Calculated properties

| Compound | Space group | Case | Functional | Remark | Result |
|---|---|---|---|---|---|
| Sr15RhGe16O48 | #42 | - | r2SCANh | the magnetic order is undecided | site magnetic moment (max.) 2.22 Bohr magnetons; saturation magnetization 0.04 T |
| Cs6K7 | #194 | (11-23) facet | r2SCAN+rVV10 | - | surface energy σ 0.13 J/m² |
| Sr7CaAl16Si16O64 | #147 | - | r2SCAN meta-GGA | - | V/N 13.6 Å³ per atom |
| Ni2AsTe2 | #194 | - | r2SCAN+rVV10 | - | bulk modulus 42 GPa |
| Sc7As2Te2 | #44 | - | r2SCAN meta-GGA | - | V/N 22.1 Å³ per atom |
| Hg4BeSe5 | #82 | - | HSE06 hybrid DFT | - | computed smallest valence-to-conduction band separation at the same k-point 0.59 eV; computed E_g (with SOC) 0.47 eV; density 7.61 g/cm3; energy relative to the most stable decomposition products 24 meV per atom |
| TlAgTi4(PO4)6 | #148 | - | r2SCAN meta-GGA | - | r2SCAN high-frequency relative permittivity 3.84 |
| Ba2GeN | #62 | - | r2SCAN+rVV10 | - | density 5.45 g/cm3; energy relative to the most stable decomposition products 25 meV per atom; atomisation energy per atom 4.06 eV per atom; Fermi-level density of states 0.73 per eV per atom |
| Bi7In8GaO24 | P1 | - | r2SCANh | - | computed E_g (with SOC) 3.48 eV; density 8.51 g/cm3; energy relative to the most stable decomposition products 70 meV per atom |
| LaMo5O8 | #14 | (011) facet | r2SCAN meta-GGA | - | E_ad (intact H2, r2SCAN) -0.17 eV |
| HgBiSb | #156 | (01-12) facet | r2SCAN+rVV10 | - | surface energy σ 0.47 J/m² |
| Y2ScN3 | #71 | - | r2SCAN meta-GGA | - | V/N 13.6 Å³ per atom |
| WNi | #11 | (10-1) facet, non-spin-polarized | r2SCAN meta-GGA | - | surface energy σ 2.98 J/m² |
| Tl3NbO4 | #173 | - | r2SCAN meta-GGA | - | modulus of rigidity (G) 5 GPa; Young's modulus 11 GPa |
| Rb2VO3 | #64 | - | r2SCAN+U | - | bulk modulus 36 GPa |
| Fe2CoGa | #216 | - | the study of a magnetic slab (r2SCAN) | - | surface enhancement of the magnetic moment of the most magnetic element 0.29 Bohr magnetons |
| Sc5Ga3 | #140 | - | r2SCAN+rVV10 | - | density 4.37 g/cm3; atomisation energy per atom 4.37 eV per atom; Fermi-level density of states 0.736 per eV per atom |
| Cu2MgSiSeS3 | #31 | - | r2SCAN, without spin-orbit coupling, over all directions | - | m_e* 0.27 m0 |
| Cs3AgSn4 | #59 | - | r2SCAN+rVV10 | - | computed band gap E_g 0.84 eV |
| WMo3Se8 | P-6m2 | - | rev-vdW-DF2 | - | magnetization M 0.00 μB per atom |
| ZnBe3Se4 | P-43m | Ge on Se's site | the study of a defect (r2SCAN, against HSE06's band edges, with one trapped carrier's self-interaction removed) | - | defect formation energy E_f (E_F at midgap, most favorable chemical potentials) 2.53 eV |
| Zn12HfTi23O60 | #8 | - | r2SCAN meta-GGA | - | heat of formation -2.81 eV per atom |
| Nd2MgTiO6 | #14 | - | r2SCAN meta-GGA | - | heat of formation -3.54 eV per atom |
| IrSb7Te16F48 | P1 | - | r2SCAN+rVV10 | the magnetic order is undecided | site magnetic moment (max.) 0.83 Bohr magnetons; saturation magnetization 0.02 T; E(lowest non-FM order) − E(FM) 0.0 meV per magnetic atom |
| SrTe3O8 | P42/m | - | HSE06 hybrid DFT | - | computed band gap E_g 3.77 eV |
| Hf3BeN | #63 | - | r2SCAN meta-GGA | - | modulus of rigidity (G) 108 GPa; Young's modulus 264 GPa |
| Sc3Ni6Ge2 | #229 | - | r2SCAN, from the Fermi surface | - | average Drude plasma frequency 1.68 eV |
| TaNbC2 | #166 | (10-14) facet | RPBE | on (10−14), N next to Ta, H to C and Ta | RPBE activation energy for NH3 dissociation from the gas phase 0.71 eV; RPBE energy barrier for NH3 dissociation from the molecularly adsorbed state 1.19 eV; E_TS for NH3 dissociation in RPBE 0.705 eV |
| Li2HfSe2S | #71 | - | r2SCAN+rVV10 | - | modulus of rigidity (G) 36 GPa; Young's modulus 87 GPa |
| Hf3ZnO | #63 | (130) facet | RPBE | - | DFT-RPBE adsorption energy E_ads of H -0.95 eV |
| BaBi2O4 | #12 | Bi-site Sn (SnBi) | the study of a defect in HSE06 (with r2SCAN+rVV10's lattice and size correction) | - | donor level below the CBM (HSE06) 1.60 eV; HSE06 defect acceptor level above the VBM 2.18 eV; distance of the deepest charge transition level from the closer band edge, calculated with HSE06 1.60 eV |
| cubic GeTe | #225 | (100) facet | r2SCAN meta-GGA | - | E_ad (intact CH4, r2SCAN) -0.15 eV |